With GLLB-SC, we obtain for monoclinic B<sub>12</sub>GeC<sub>2</sub> (Cm) (remark: doubtful) a mean electron effective mass of 0.42 m_e. Calculations on rhombohedral ScAlO<sub>3</sub> (R3) (R3 order with 62% unlike pairs) with PBEsol (remark: doubtful) yield a mean electron effective mass of 4.73 m_e. Calculations on ReO3-type WO<sub>3</sub> (-4.5% uniaxial strain along [001]) with vdW-DF-cx (remark: doubtful) yield a mean electron effective mass of 0.22 m_e. Experimentally, unstrained WO3 (P21/c) has an electron mass of 0.9 m_e (298 K, approximate value). With LDA+SOC, we obtain for GaP a mean electron effective mass of 0.31 m_e. Experimentally, it has an electron mass of 0.35 m_e (298 K). Calculations on AlInGa2O6 (P-3m1) (+1% biaxial strain in the (0001) plane) with PBEsol yield a mean electron effective mass of 0.24 m_e. Calculations on Tl6TeO6 (R-3) with PBE yield a mean electron effective mass of 0.46 m_e. With WC, we obtain for a two-dimensional structure of MoSSe (+3% biaxial strain in its plane) a mean electron effective mass of 0.43 m_e. Calculations on tetragonal ordered ZnS<sub>0.8</sub>Te<sub>0.2</sub> (I-4m2) with vdW-DF-cx yield a mean electron effective mass of 0.15 m_e. With PBEsol, we obtain for monoclinic Rb<sub>2</sub>TaNbO<sub>6</sub> (Pm) (on the lattice of K2TaNbO6) a mean electron effective mass of 0.43 m_e. Calculations on trigonal W<sub>2</sub>Mo<sub>2</sub>SSe<sub>7</sub> (P3m1) (-0.8% biaxial strain in the (0001) plane) with PBE+D3(BJ) yield a mean electron effective mass of 0.60 m_e. Calculations on rhombohedral SrAl<sub>2</sub>SnO<sub>6</sub> (R32) with PW91 yield a mean electron effective mass of 0.24 m_e. Calculations on orthorhombic ordered W<sub>0.75</sub>Mo<sub>0.25</sub>O<sub>3</sub> (Pmm2) with PBEsol (remark: doubtful) yield a mean electron effective mass of 0.23 m_e.